DFT results

[MACE-MPA-0 (machine-learned potential)] CdGaInO6Si (space group R3): GH = 68.29 GPa, VRH Young's modulus = 180.7 GPa, elastic constant C11 = 303.2 GPa, elastic constant C12 = 146.2 GPa, elastic constant C13 = 92.68 GPa, elastic constant C33 = 274.5 GPa
[PBEsol] K2CdSnS4 (space group I-42m), at 3 GPa: static dielectric constant κ = 8.9
[SCAN+rVV10] BiCuS2 (space group R-3m): ΔHf = -0.21 eV atom⁻¹; vs lab value: BiCuS2 (Pnma): formation enthalpy -138.2 kJ/mol (298 K, EMF)
[r2SCAN+SOC] CuGe2La2Pd (space group P-6m2), +1.6% [1-100] uniaxial strain: cell volume per atom = 22.8 A^3/atom
[PET-OMAD-S (machine-learned potential)] ordered Cs2S0.5Se0.5 (space group R-3m): elastic constant C44 = 4.18 GPa, Poisson's ratio (Voigt–Reuss–Hill average) = 0.379, isotropic aggregate VP = 2.152 km/s, vt (polycrystal) = 0.950 km/s, θD from elastic constants = 89.79 K
[AM05] Br6Cs2IrK (space group Fm-3m): ΔHf = -1.20 eV atom⁻¹
[Hartree-Fock] GeO (space group Imm2), at 4 gigapascals: theoretical band gap = 8.43 eV
[PET-MAD-S 1.6 (machine-learned potential)] HfAu4Zn (space group Cmmm): GH = 27.16 GPa, VRH Young's modulus = 76.10 GPa, Poisson's ratio (Voigt–Reuss–Hill average) = 0.401, isotropic aggregate VP = 3.180 km/s, vt (polycrystal) = 1.292 km/s, θD from elastic constants = 167.6 K
[r2SCAN] CsC8 (space group P6/mmm): cell volume per atom = 14.3 A^3/atom
[AM05] CaO2 (space group C2/c): cell volume per atom = 12.7 A^3/atom
[GFN1-xTB (tight binding)] TiPd7 (space group I4/mmm), +2.4% biaxial strain in the (100) plane, other dimensions held: energy difference ΔE with respect to the unstrained lattice = 16.50 meV/atom, avg. in-plane stress (+ = tension) = 6.688 GPa
[LDA] BaSi3Zn (space group I-4m2), in the BaZnAl3 lattice: DOS near EF (about ±0.2 eV) = 0.383 states/eV per atom
[HSE06] ordered Mg0.25Cd0.75Se0.25Te0.5S0.25 (space group Pm): theoretical lowest direct bandgap = 1.227 eV
[PBEsol] Ag2CdSSe3Sn (space group Pm): vt (polycrystal) = 1.362 km/s, θD from elastic constants = 154.3 K
[HSE06] Cs2SrPb2Se4 (space group C2/m): min. optical phonon freq. at Γ (imag. as negative) = 21.93 cm^-1
[r2SCAN] AgBr3INa3 (space group Cm) (remark: without LO-TO splitting): maximum zone-center phonon frequency (no LO-TO splitting) = 178 cm^-1
[PBEsol] roaldite (Fe4N): net magnetization = 1.54 Bohr magnetons per atom; vs lab value: saturation moment per atom 1.77 μB (γ′, antiperovskite, 0 K)
[PBEsol] BrCl4IRb2Se (space group I4mm), +2.4% biaxial strain in (110), no Poisson relaxation: energy difference ΔE with respect to the unstrained lattice = 2.868 meV/atom, avg. in-plane stress (+ = tension) = 0.578 GPa
[r2SCAN] CsKS (space group P63/mmc): theoretical lowest direct bandgap = 2.320 eV
[PBEsol] CrGe (space group P213), +1% (001) biaxial strain: min. optical phonon freq. at Γ (imag. as negative) = 130.5 cm^-1
[HSE06] GePtSTe (space group C2/m): theoretical band gap = 0.00 eV
[r2SCAN+SOC] C3Ge2Si4Sn (space group Cm): cell volume per atom = 15.1 A^3/atom
[PBEsol] ordered In0.25Ga0.75As0.5Sb0.5 (space group R3m): min. optical phonon freq. at Γ (imag. as negative) = 35.50 cm^-1
[PET-OMAD-S (machine-learned potential)] NiAs-type SnCu (space group P63/mmc) (remark: without LO-TO splitting): maximum zone-center phonon frequency (no LO-TO splitting) = 233 cm^-1